m-hafnia, pair made of substitutional Si on the Hf site and substitutional Lu on the Hf site, charge 0, spin 1/2, about C1 symmetry, nucleus: Hf with 7 O at 2.02 to 2.27 Å, 2.12 Å from the atom with the most spin by r2SCAN on HSE06 geometries (remark: a lower, rearranged state exists) => atomic spin population (Voronoi partitioning) -0.013 electrons
4H-silicon carbide, pair made of substitutional B on the C site and substitutional Al on the Si site, 4H polytype, charge +1, spin 1/2, on the hexagonal site of Si and the quasi-cubic site of C, about Cs symmetry, nucleus: C with 4 Si at 1.87 to 1.90 Å, 3.13 Å from the atom with the most spin, mean of 2 alike by r2SCAN on HSE06 geometries (remark: this charge is never the stable one; probably depends on the cell's size; a mean over unlike nuclei or directions) => atomic spin population (Voronoi partitioning) 0.053 electrons
diamond cubic silicon, Re interstitial, charge 0, spin 1/2, about D2 symmetry, nucleus: Si with 4 Si at 2.35 to 2.39 Å and 1 Re at 2.72 Å, 2.72 Å from the atom with the most spin, mean of 2 alike, the higher in axial coupling's size of 2 such by r2SCAN on HSE06 geometries => atomic spin population (Voronoi partitioning) 0.005 electrons